Calculated properties

Within r2SCAN+rVV10, the reaction O-[C3H9Si]* + Hf(OtBu)4 → O-Hf(OtBu)3* + [C3H9Si]OtBu (Hf(OtBu)4 = tetrakis(tert-butoxo)hafnium) at a full inhibitor layer of (dimethylamino)trimethylsilane (bound by SiMe3(NMe2) + H* → SiC3H9* + C2H7N; 2.5 per nm²), less one molecule per cell, on amorphous HfO2 surface bearing 6.7 OH groups per nm² (A = 1.19 nm² per cell) (remark: an unconfirmed saddle; one patch of a glass that a learned potential made) is found to have a shorter forming-or-breaking Si-O distance at the TS of 1.79 Å, a larger reactive Si-O separation at the transition state of 2.20 Å, a shorter forming-or-breaking Hf-O distance at the TS of 2.08 Å and a larger reactive Hf-O separation at the transition state of 2.28 Å. The reaction O-[C4H12NSi]* + Hf(NO3)4 → O-Hf(NO3)3* + [C4H12NSi]NO3 at a full inhibitor layer of bis(dimethylamino)dimethylsilane (bound by SiMe2(NMe2)2 + H* → SiC4H12N* + C2H7N; 2.1 per nm²) on amorphous SiO2 with 4.1 OH per nm² (1.45 nm² cell) was studied in r2SCAN+rVV10 (remark: one patch of a glass that a learned potential made; the slab has a lower form), where its shorter forming-or-breaking Si-O distance at the TS equals 2.09 Å, its larger reactive Si-O separation at the transition state equals 2.12 Å, its rTS(Hf–O), shortest of 3 reacting contacts equals 2.26 Å and its reacting hafnium–oxygen distance at the transition state, longest of 3 equals 2.30 Å. Within r2SCAN+rVV10, the reaction O-[C3H9Si]* + MoO2Cl2 → O-MoOCl2(O[C3H9Si])* at a full inhibitor layer of (dimethylamino)trimethylsilane (bound by SiMe3(NMe2) + H* → SiC3H9* + C2H7N; 2.7 per nm²) on amorphous WO3 with 4.1 OH per nm² (a model of tungsten's native oxide) (1.46 nm² cell) (remark: one patch of a glass that a learned potential made) is found to have a shorter forming-or-breaking Si-O distance at the TS of 1.84 Å, a larger reactive Si-O separation at the transition state of 2.14 Å and a Mo–O distance of the forming or breaking bond in the activated complex of 3.31 Å.